compound, symmetry, case, theory, remark, result
gas-phase dissociation nPr⁺ (rearranged) → C2H5⁺ + CH2, -, parent molecule: propyl radical, ωB97M-V//ωB97X-D3(BJ), not checked against measurements, dissociation energy (T = 0 K) 5.10 eV
one Ru atom on free-standing monolayer 1H-MoS2 with a vacancy of one Mo and all its six S neighbours, -, -, RPBE on r2SCAN+rVV10 geometries, the same calculation in r2SCAN+rVV10 missed its lab check; includes a lasting relaxation of the sheet; the empty opening is metastable, "E_ads at the most favorable site, referenced to the isolated atom, positive for binding 6.59 eV; energy at the global minimum site vs. adatom on the pristine sheet -4.33 eV"
monoclinic (P21/c) Hf0.5Zr0.5O2 with Lu on 6.25% of the cation sites and compensating vacancies on 1.56% of the O sites, -, "clamped to the polar phase's (001) plane at -2% biaxial strain, in its own lowest orientation, one quasi-random Hf15Zr15Lu2O63 cell", r2SCAN+rVV10, -, effective coordination number (ECN) of Lu 6.3; average bond length of Lu 2.183 Å; effective coordination number (ECN) of Hf 6.6; average bond length of Hf 2.107 Å; effective coordination number (ECN) of Zr 6.6; average bond length of Zr 2.120 Å
the fcc Rh(111) / 4 atomic planes of rock-salt ZrN(001) / fcc Rh(111) junction, -, "listed from the bottom up, matched at 5:3:5 surface cells, strained by up to 1.6%, each crystal's close-packed rows turned from the last one's by 14° then 14°, the two leads aligned", PBEsol + Landauer transport, the same calculation in r2SCAN missed its lab check on sharp joins of pure metals; an idealized interface, ASR (area-specific resistance) 14.9 fΩ m²; mean reflection coefficient for electrons 97.0 %; G/A (Landauer) 0.06495 ×10¹⁵ S/m²
Mo6SbS8, R-3, at the r2SCAN equilibrium geometry, r2SCAN + Boltzmann transport with a constant mean free path, this method missed its lab check; a component's sign depends on the scattering that is assumed; so anisotropic that a polycrystal's value can lie far from the mean, "normal Hall coefficient at 295 K (low field along a, negative for n-type conduction) 7.06 ×10⁻¹⁰ m³/C; normal Hall coefficient at 295 K in a weak magnetic field parallel to c (negative for n-type conduction) 9.71 ×10⁻¹⁰ m³/C; directional mean of the ordinary Hall coefficient for ω_cτ ≪ 1 at 295 K (R_H < 0 for electrons) 7.94 ×10⁻¹⁰ m³/C"
D022 Al3Ti(112) / 7.3 O atoms per nm² / D022 Al3Ti(112) junction, -, "layers listed bottom to top, parallel close-packed rows, the two electrodes aligned", DFT-r2SCAN, this method missed its lab check; an idealized interface; it has moments that may be an artifact; a lower structure may exist, work of separation at the weakest cut 1.67 J m-2
the reaction CHC(O)CC(C)O* + O* → CC(O)CC(C)O* + OH* on Mo(321), -, -, harmonic transition-state theory on r2SCAN+rVV10//rev-vdW-DF2, the same calculation in rev-vdW-DF2 missed its lab check on barriers, "lg(k_f/s⁻¹) at 200 °C, site-normalised, unit coverages -3.4; lg(k_f/s⁻¹) at 300 °C, site-normalised, unit coverages -0.4; lg(k_f/s⁻¹) at 400 °C, site-normalised, unit coverages 1.6; log10 of the reverse reaction rate per site in s⁻¹ at unit coverages and 300 °C 6.5"
a-HfO2 with an OH site density of 6.7 sites/nm², -, "reaction [C6H6N]* + Ru(EtCp)2 → EtCp* + [C6H6N]Ru(EtCp) (Ru(EtCp)2 = bis(ethylcyclopentadienyl)ruthenium) at a full inhibitor layer of aniline (bound by aniline + OH* → C6H6N* + H2O; 4.2 per nm²), A = 1.19 nm² per cell", r2SCAN+rVV10, "not checked against measurements; from a constrained structure, not a true saddle; one patch of a glass that a learned potential made", transition-state energy relative to the separated reactants 5.01 eV; activation barrier from the adsorbed state 5.79 eV
surface reaction Al(CH2CHCH2)(C2H5)_ads → Al(C2H5)_ads + CH2CHCH2_ads at the Al/Rh-terminated (110) surface of RhAl, -, -, harmonic transition-state theory on rev-vdW-DF2, this method missed its lab check on barriers, log10 of the reverse reaction rate per site in s⁻¹ at unit coverages and 300 °C 7.3
H loss from SiH4* to give SiH3* and H* on the Si-terminated (111) facet of C54-type TiSi2 already carrying 8.8 Si adatoms per nm², -, in-plane cell area 1.36 nm², rev-vdW-DF2, this method missed its lab check on clean surfaces' barriers, "activation energy from the adsorbed reactant 0.93 eV; activation energy of the reverse reaction from the separately adsorbed products 1.48 eV; E_a,app (from the gas-phase reactant) 0.71 eV"
low-density a-InGaZnO4 model with ρ = 5.53 g·cm⁻³, -, "O atom (bonded to 1 In, 1 Ga and 1 Zn; 3.28 Å from the defect) at an O vacancy holding one H (charge +1; as H on metal; the missing O was bonded to 3 In and 1 Ga; nearest metals Ga at 1.9 Å, In at 2.3 Å, In at 2.4 Å, In at 2.5 Å and In at 3.0 Å)", DFT-r2SCAN, such values missed their lab check; a learned potential made the glass, ¹⁷O NMR quadrupolar coupling parameter C_Q 4.08 MHz; quadrupolar asymmetry parameter η_Q 0.56
the reaction SiHF3* → SiHF2* + F* on Ir(111), -, -, harmonic transition-state theory on r2SCAN+rVV10//rev-vdW-DF2, the same calculation in rev-vdW-DF2 missed its lab check on barriers; it probably has a faster way to split, decadic logarithm of the forward rate coefficient in s⁻¹ at 200 °C 2.1; decadic logarithm of the forward rate coefficient in s⁻¹ at 300 °C 3.8; decadic logarithm of the forward rate coefficient in s⁻¹ at 400 °C 4.9; log10 of the reverse reaction rate per site in s⁻¹ at unit coverages and 300 °C 8.9; log10 of the reaction probability per gas-surface collision at 300 °C -8.7
bare W(110) surface, -, "reaction MoO2Cl2 → MoOCl2* + O* at a full inhibitor layer of pyridine (bound by pyridine → C5H4N* + ½ H2; 4.7 per nm²), A = 1.48 nm² per cell", r2SCAN+rVV10, "not checked against measurements; the inhibitors move aside, over an unknown barrier", reaction energy from the separated reactants to the adsorbed products -2.20 eV
Ga2O3 in the amorphous phase, -, "108 O atoms, pristine, quenched model 3", r2SCAN with semicore states, such values missed their lab check; a learned potential made the glass, "avg. ¹⁷O QCC magnitude (C_Q, all sites) 5.05 MHz; mean abs(C_Q) of ¹⁷O (96 sites, O–metal CN = 3) 5.25 MHz; mean abs(C_Q) of ¹⁷O (11 sites, O–metal CN = 4) 3.26 MHz"
RuO3(OH)(ads) → RuO4(ads) + H(ads) on the Ru(10-11) surface, -, -, harmonic transition-state theory on RPBE//rev-vdW-DF2, "the barrier may be far too high, as the path may not begin at the reactant's lowest pose", log10 of the reverse reaction rate per site in s⁻¹ at unit coverages and 300 °C -1.2
Lu-doped wurtzite AlN with Lu on 16.7% of cation sites, -, "(0001) film, equibiaxial strain +3%, one SQS realization (Al40Lu8N48), single polarization domain", DFT-r2SCAN, not checked against measurements, "piezoelectric modulus e33 2.50 C/m²; piezoelectric modulus e31 -0.54 C/m²; piezoelectric modulus e15 -0.10 C/m²; piezoelectric stress constant e31,f of a clamped thin film -1.76 C/m²"
gas-phase dissociation SnMe2Br → SnMeBr + CH3, -, -, ωB97M-V//ωB97X-D3(BJ), not checked against measurements, energy required to break the bond at T = 0 K 1.39 eV
a-Al2O3 with an OH site density of 7.2 sites/nm², -, "reaction [C2H2N3]H* + MoCl5 → [C2H2N3]MoCl4* + HCl at a full inhibitor layer of 1,2,4-triazole (bound by triazole + OH* → C2H2N3* + H2O; 2.7 per nm²), less one molecule per cell,, 1.11 nm² supercell, gas pressure 10 Pa", transition-state theory on optB88-vdW//r2SCAN+rVV10, not checked against measurements; an unconfirmed saddle; one patch of a glass that a learned potential made; the slab has a lower form; with estimated vibrations, log10(k/s⁻¹) from the adsorbed state at 400 °C -9.3
"In-Ga-Zn oxide (amorphous, 3:1:1 metal atomic ratio)", -, "O atom (bonded to 3 In and 1 Ga; 3.58 Å from the defect) at an O vacancy (charge 0; the missing O was bonded to 3 In; nearest metals In at 1.9 Å, In at 1.9 Å, In at 2.0 Å, Ga at 3.5 Å and In at 3.8 Å)", HSE06 on r2SCAN geometries, such values missed their lab check; a learned potential made the glass, ¹⁷O NMR quadrupolar coupling parameter C_Q 2.58 MHz
a-SiO_x with x = 1.75 (simulation cell: Si40O70), -, "reaction Si-O + H2O → Si-OH + H-O of one molecule with one Si-O bond, transition state for attack on a representative 1.63 Å Si–O bond, attacked Si coordinated by 4 O, leaving O by 2 Si at 139° to that bond", r2SCAN+rVV10, the glass is a bond-switching model; the highest of 2 saddles; a higher saddle may lie on the way, Si(attacked)–O(leaving) distance 2.35 Å; interatomic distance from the attacked Si center to the O of the reacting molecule 1.68 Å; r(O_mol···H_transferred) 1.64 Å; distance between the leaving O and the transferred H 0.99 Å
Cu_5 supported on β-Si3N4 (10-10) with 4.5 NH2 per nm² and 4.5 NH per nm², -, unreacted with the surface, r2SCAN+rVV10, this method missed its lab check, energy of the heaped or upright form less the flat-lying form -0.15 eV
a-SiO2-coated a-InGaZnO4, -, Zn atom (bonded to 1 H at 1.90 Å and 3 O at 1.91 to 1.99 Å; bonded to the added H; 1.1 Å into the amorphous InGaZnO4 from the interface) at an O vacancy with added H (charge +1; 0.4 Å into the amorphous SiO2 from the interface) in a stack, r2SCAN ΔSCF on HSE06 geometries, atoms' shifts narrowly missed their lab check; one small model of the interface, Zn 2p core-level shift relative to the same atom in the defect-free structure 0.74 eV
clean Si(100)-p(2×2) with buckled dimers, -, "F atom (bonded to Si of the surface; one of 2 alike) of reacted F2 (split into 2 × F (on Si)), surface concentration Γ = 0.85 nm⁻²", PBEsol ΔSCF on r2SCAN+rVV10 geometries, other products may be lower, "F 1s binding energy (referenced to the vacuum level of the adsorbate-free surface, calibrated to one measured line) 690.35 eV"
Be4B (tetraberyllium boride), P4/nmm, at the r2SCAN equilibrium geometry, r2SCAN + Boltzmann transport with a constant mean free path, not checked against measurements, "orbital magnetoresistance with the field perpendicular to the current (three-axis average, field × mean free path = 100 T nm) 0.24 %; orbital magnetoresistance with the field perpendicular to the current (three-axis average, field × mean free path = 1000 T nm) 12 %; longitudinal orbital MR ratio [ρ(B) − ρ(0)]/ρ(0) at Bℓ = 100 T nm, three-axis mean 0.088 %; longitudinal orbital MR ratio [ρ(B) − ρ(0)]/ρ(0) at Bℓ = 1000 T nm, three-axis mean 4.5 %"
short-circuited capacitor of tetragonal P4mm BaTiO3(001) with Rh-terminated RhAl(001) electrodes, -, "16 cation planes thick, ending in TiO2 below and BaO above, CsCl-type RhAl strained to fit the film, abrupt single-domain model, polarized toward the top interface, reached by spontaneous reversal from the opposite polarity", RPBE on r2SCAN+rVV10 geometries, the same calculation in HSE06 missed its lab check; the electrode is strained by up to 5.7%; a band edge may be pinned at the Fermi level, electron Schottky barrier height with polarization pointing away from the interface 0.25 eV; n-type Schottky barrier with polarisation pointing towards the interface 0.42 eV; p-type Schottky barrier with polarisation pointing away from the interface 1.66 eV; Schottky barrier for holes Φ_Bp (P toward the contact) 1.49 eV
otherwise clean Si(001)-2×1, -, "reaction SiH2Cl* → SiH2* + Cl* (decomposition of an adsorbed fragment; the group's Cl moves to a surface Si atom that is three or more bonds from its site, and its Si atom bonds to a surface Si atom that is two bonds from its site) at the two atoms of one dimer (Si-SiH2Cl and Ge-Cl), 2.36 nm² cell", RPBE//r2SCAN+rVV10, "not checked against measurements; a state with two lone dangling bonds may have a lower, spin-polarized form", reaction energy ΔE -0.26 eV
Mo_3/1T-SnS2 (monolayer), -, "most favorable adsorption geometry found, cluster unreacted with the surface", rev-vdW-DF2, the same calculation in r2SCAN+rVV10 missed its lab check; a much lower form may have been missed; rests on an intact structure that is metastable against reacting with the surface; the flat form isn't level, "−E_form per atom of the adsorbed cluster, relative to isolated adatoms (positive = stable) -0.29 eV; E_form per atom (vs. bulk metal) 2.16 eV; per-atom atomization energy of the supported cluster, to free atoms and the bare surface 4.60 eV"
gaseous GeHEt⁺, -, "doublet, cation of: ethylhydridogermanium", ωB97X-D3(BJ), -, Hirshfeld charge on Ge 0.75 e; partial charge (Hirshfeld) of the lone H on central Ge 0.02 e; ethyl group Hirshfeld charge q(Et) 0.23 e; spin population (Hirshfeld) of the germanium atom 0.68; Hirshfeld spin population on the terminal H atom bonded to the central Ge 0.09; ethyl ligand spin population from Hirshfeld analysis 0.23
cleavage reaction N2H4(a) → 2 NH2(a) on the CH2CHCH2-covered Rh(111) facet (2.0 CH2CHCH2 per square nanometre), -, in-plane cell area 1.01 nm², harmonic transition-state theory on optB88-vdW//rev-vdW-DF2, the same calculation in rev-vdW-DF2 missed its lab check on clean surfaces' barriers, decadic logarithm of the forward rate coefficient in s⁻¹ at 200 °C 9.7; decadic logarithm of the forward rate coefficient in s⁻¹ at 300 °C 10.1; decadic logarithm of the forward rate coefficient in s⁻¹ at 400 °C 10.5; log10 of the reverse reaction rate per site in s⁻¹ at unit coverages and 300 °C -2.2
the second transition state in the aqueous cleavage of the Si-O bond of Si(OH)3-OSiH3 (a cluster model of SiO2) by H2O2 (keeping its O-O bond), -, "3 further explicit waters, etchant at 1 mol/L, associative path; at this point: Si-O breaks and H transfer", ωB97M-V/SMD//B3LYP-D4, -, bond order (Wiberg) of the Si–O linkage to the departing fragment 0.15; IAO-derived charge of the silicon center 1.93 e; IAO partial charge of the leaving oxygen atom -0.89 e
gaseous PdF3⁻, -, "singlet, anion of: palladium trifluoride", r2SCAN-D4//ωB97X-D3(BJ), -, ΔE_elec(triplet − singlet) 0.19 eV
Ge-O bond breaking by F⁻(aq) in GeO2 modeled as a GeCl3-OGeH3 cluster, -, "associative attack at 1 molar etchant, with 3 more water molecules included explicitly", r2SCAN-D4/SMD//B3LYP-D4, this method missed its lab check, "ΔG_TS4 relative to the sum of the isolated reactants (Ge-O scission, T = 25 °C) 13.0 kJ/mol; G(product complex) − G(separated reactants) at 25 °C -8.1 kJ/mol"